Computed values

Q: What does LC-ωPBE-D3(BJ)/SMD//B3LYP-D4 give for the wet-chemical step in which aqueous HF<sub>2</sub>⁻ breaks the Si-Cl bond on post-halogen-etch silicon (modeled as the cluster Si(SiH<sub>3</sub>)<sub>3</sub>-Cl) (3 further explicit waters, etchant at 1 mol/L, associative path) (remark: this method missed its lab check; no saddle was found, so a constrained structure stands in for it)?
A: The free energy of the second transition state (Si–Cl bond breaking) relative to the isolated reactants at 25 °C is 0.4 kJ/mol.

Task: estimate the LC-ωPBE-D3(BJ)/SMD//B3LYP-D4 result for the aqueous-phase Si–N bond cleavage of Si(SiH<sub>3</sub>)<sub>3</sub>–NHSiH<sub>3</sub> (Si-rich nitride cluster) by HF (3 further explicit waters, etchant at 1 mol/L, associative path) (remark: this method missed its lab check; no saddle was found, so a constrained structure stands in for it).
Answer: free energy of the second transition state (Si–N bond breaking) relative to the isolated reactants at 25 °C 7.6 kJ/mol

Q: What does ωB97M-V/SMD//B3LYP-D4 give for the aqueous cleavage of the Si-As bond of SiH2(OH)-AsH2 (a cluster model of arsenic-doped silicon) by HF2⁻ with NH4⁺ (3 further explicit waters, etchant at 1 mol/L, its parts already together, associative path) (remark: this method missed its lab check; in ωB97M-V/SMD it lies below a neighboring minimum, so is no barrier from that side)?
A: The ΔG<sub>TS2</sub> (Si-As breaking + H transfer, T = 25 °C, relative to the free reactants) is 39.3 kJ/mol.

Q: What does PBE0-D3(BJ)/SMD//B3LYP-D4 give for the aqueous cleavage of the Si-N bond of SiF3-NHCH3 (a cluster model of SiCN) by HF (3 further explicit waters, etchant at 1 mol/L, associative path) (remark: this method missed its lab check; in ωB97M-V/SMD it lies below a neighboring minimum, so is no barrier from that side)?
A: The free energy of the second transition state (2 hydrogen transfers) with respect to the isolated reactants at 25 °C is -7.7 kJ/mol.

Task: estimate the ωB97M-V/C-PCM//B3LYP-D4 result for the aqueous cleavage of the Si-O bond of Si(OH)3-OC2H5 (a cluster model of deposited SiO2) by water (3 further explicit waters, in pure water, associative path) (remark: this method missed its lab check; in ωB97M-V/SMD it lies below a neighboring minimum, so is no barrier from that side).
Answer: free energy of the second transition state (2 hydrogen transfers) with respect to the isolated reactants at 25 °C 96.7 kJ/mol, Gibbs free energy of TS3 (2 H transfers) relative to the separated reactants at 25 °C 99.7 kJ/mol and free energy of the Si–O bond-breaking transition state TS4 relative to the isolated reactants at 25 °C 54.6 kJ/mol

Task: estimate the ωB97M-V/C-PCM//B3LYP-D4 result for the aqueous cleavage of the Si-Si bond of SiF-Si at a corner of a ten-atom cage cut from silicon and capped with H, as on a (111) face (a cluster model of silicon) by F⁻ (3 further explicit waters, etchant at 1 mol/L, associative path) (remark: this method missed its lab check; no saddle was found, so a constrained structure stands in for it).
Answer: Gibbs free energy of TS2 (Si–Si bond cleavage) relative to the separated reactants at 25 °C 56.5 kJ/mol

Task: estimate the LC-ωPBE-D3(BJ)/SMD//B3LYP-D4 result for aqueous-phase scission of the silicon–oxygen bond in SiH(GeH<sub>3</sub>)<sub>2</sub>-OH (a molecular model for SiGe) by the F⁻ ion (3 further explicit waters, etchant at 1 mol/L, associative path) (remark: this method missed its lab check; in ωB97M-V/SMD it lies below a neighboring minimum, so is no barrier from that side).
Answer: relative Gibbs energy of TS2 at 25 °C (Si-O cleavage and 2 H transfers, separated reactants set to zero) 91.8 kJ/mol

Q: What does ωB97M-V/SMD//B3LYP-D4 give for the aqueous-phase hydrolysis of the Si-O linkage by water in the SiF<sub>3</sub>-OSiH<sub>3</sub> cluster representing SiO<sub>2</sub> (4 further explicit waters, in pure water, associative path) (remark: this method missed its lab check; in ωB97M-V/SMD it lies below a neighboring minimum, so is no barrier from that side)?
A: The ΔG‡(TS2, H transfer) measured from the separated reactants at 25 °C is 10.3 kJ/mol.

Q: What does ωB97M-V/SMD//B3LYP-D4 give for the aqueous oxidation of the Ge-Si bond of GeH2F-SiH3 (a cluster model of SiGe) by HO2⁻ (3 further explicit waters, etchant at 1 mol/L, multistep oxidation) (remark: this method missed its lab check; the vibrations don't confirm a saddle)?
A: The Gibbs energy of the second transition state relative to the separated reactants (Si-O forms and Ge-O breaks, 25 °C) is 17.5 kJ/mol.

Q: What does ωB97M-V/SMD//B3LYP-D4 give for the aqueous cleavage of the Si-H bond of SiH(SiH3)2-H (a cluster model of silicon) by HF2⁻ (1 further explicit water, etchant at 1 mol/L, associative path) (remark: this method missed its lab check; no saddle was found, so a constrained structure stands in for it; with so few waters the separated reactants lie too high, so the etchant seems too reactive)?
A: The ΔG<sub>TS2</sub> (Si-H breaking + H transfer, T = 25 °C, relative to the free reactants) is 80.4 kJ/mol.

Q: What does ωB97M-V/C-PCM//B3LYP-D4 give for the aqueous oxidation of the Ge-Si bond of GeH(OH)2-SiH3 (a cluster model of SiGe) by H2O2 with HF (3 further explicit waters, etchant at 1 mol/L, its parts already together, multistep oxidation) (remark: this method missed its lab check; no saddle was found, so a constrained structure stands in for it)?
A: The ΔG‡(TS2) with respect to the separated reactants for Si–O bond formation at 25 °C is -3.0 kJ/mol and the free energy of the Si–F bond-breaking transition state TS4 relative to the isolated reactants at 25 °C is 18.6 kJ/mol.

Q: What does PBE0-D3(BJ)/SMD//B3LYP-D4 give for the aqueous cleavage of the Hf-N bond of Hf(NH2)3-NHHf(NH2)3 (a cluster model of a nitrogen-rich nitride of Hf) by H2O2 (keeping its O-O bond) (3 further explicit waters, etchant at 1 mol/L, a path on which the metal first binds the new group) (remark: this method missed its lab check; includes the metal's uptake of water; the metal may hold too few waters; forms with a further bridge, which can be much lower, were left out)?
A: The ΔG‡(TS2, H transfer) measured from the separated reactants at 25 °C is -397.3 kJ/mol.